DFT results

We ran PBE on Ba5I8Cl2 (Immm) and found that its mean atomic volume is 55.2 Å³/atom.
We ran r²SCAN on Cs4PtCN2 (C2/m) and found that its formation energy from the elements is -0.39 eV per atom.
When SiO2 (P-4m2) is calculated with r²SCAN, the crystallographic density D_x is 1.63 g/cm^3, the energy above the convex hull of competing phases is 36 meV per atom and the cohesive energy is 6.43 eV per atom. In the lab, SiO2 (phase not stated) shows a density of 2.65 g/cm³ (crystalline) and a cohesive energy of 424 kcal/mol.
When Nb4RuP (I422) is calculated with r²SCAN, the total magnetic moment per atom is 0.00 μ_B/atom.
We ran r2SCAN+U on Cs12Cr5O16F7 (R-3m) and found that its mean atomic volume is 22.5 Å³/atom.
We ran r2SCAN+rVV10 on Sr(OH)2·H2O (Pm) and found that its crystallographic density D_x is 3.06 g/cm^3, its energy above the convex hull of competing phases is 31 meV per atom and its cohesive energy is 4.13 eV per atom.
We ran r²SCAN on YMgRh4Bi2 (P4/mmm) and found that its crystallographic density D_x is 10.91 g/cm^3, its cohesive energy is 4.44 eV per atom and its density of states at the Fermi level is 0.57 per eV per atom.
We ran r2SCAN+rVV10 on grumiplucite (Bi2HgS4) and found that its crystallographic density D_x is 6.99 g/cm^3, its energy above the convex hull of competing phases is -11 meV per atom and its cohesive energy is 3.00 eV per atom. When Bi2HgS4 (C2/m) is measured, the density is 7 g/cm³ (grumiplucite, calculated from X-ray cell).
We ran r2SCAN+rVV10 on CsSbS2 (Pbcn) and found that its total magnetic moment per atom is 0.00 μ_B/atom.
We ran r²SCAN on NaFe2O2N (Cmc21) and found that its formation energy from the elements is -1.14 eV per atom.
When Ni4AlAs2 (P42/mnm) is calculated with r²SCAN, the crystallographic density D_x is 7.36 g/cm^3, the cohesive energy is 4.09 eV per atom and the density of states at the Fermi level is 0.48 per eV per atom.
We ran r²SCAN on Nb2ReAu2 (I4/mmm) and found that its total magnetic moment per atom is 0.00 μ_B/atom.
We ran r²SCAN on Sr2MgMn2As2O2 (I4/mmm) and found that its formation energy from the elements is -1.84 eV per atom.
When VMoC2 (R-3m) is calculated with r²SCAN, the crystallographic density D_x is 7.36 g/cm^3, the cohesive energy is 6.58 eV per atom and the density of states at the Fermi level is 0.55 per eV per atom.
We ran r2SCAN+rVV10 on Ca2Bi2TeCl5 (P-3m1) and found that its formation energy from the elements is -1.86 eV per atom.
When L12 Fe3Ga is calculated with r²SCAN, the compression modulus is 175 GPa.
When Y4Co3Al5 (P-6m2) is calculated with r²SCAN, the mean atomic volume is 18.6 Å³/atom.
When K4CuO4 (I4/m) is calculated with r2SCAN+rVV10, the mean atomic volume is 17.2 Å³/atom.
We ran PBE on KMnCl4 (R-3) and found that its formation energy from the elements is -1.36 eV per atom.
We ran r²SCAN on cubic perovskite BaSiO3 (Pm-3m) and found that its crystallographic density D_x is 6.51 g/cm^3, its energy above the convex hull of competing phases is 521 meV per atom and its cohesive energy is 5.77 eV per atom. Experimentally, BaSiO3 (orthorhombic, P212121) has a density of 4.399 g/cm³ (298 K).
We ran PBE on silicon (Pm) and found that its total magnetic moment per atom is 0.00 μ_B/atom.
When PdTiCl6 (C2) (non-spin-polarized) is calculated with r2SCAN+U+rVV10, the mean atomic volume is 24.1 Å³/atom.
We ran PBE on LiCrF4 (I41md) and found that its total magnetic moment per atom is 0.50 μ_B/atom.
We ran r²SCAN on Pd2PtAg (R-3m) and found that its crystallographic density D_x is 13.83 g/cm^3, its energy above the convex hull of competing phases is 23 meV per atom, its cohesive energy is 4.22 eV per atom and its density of states at the Fermi level is 0.99 per eV per atom.